Simulation summary

Compound, Space group, System, Method, Mean outward shift of the defect site's first shell of neighbours [Å], Largest shift of a host atom [Å]
ordered Ge₀.₈₇₅Sn₀.₁₂₅, No. 31, "neutral Ge-on-Sn antisite (GeSn), cell size N_atoms = 32", r²SCAN, -0.116, 0.146
alpha-zirconium monosilicide, No. 62, "neutral Zr vacancy (VZr), cell size N_atoms = 32", r²SCAN, -0.058, 0.093
ordered Ge₂.₅Si₀.₅N₄, No. 82, "neutral Ge vacancy (VGe) (site 2 of 2), cell size N_atoms = 28", GGA-PBEsol, -0.037, 0.077
RbLaS₂, No. 166, "neutral Rb vacancy (VRb), 28-atom simulation cell, -2% equibiaxial strain parallel to (0001)", GGA-PBE, 0.056, 0.101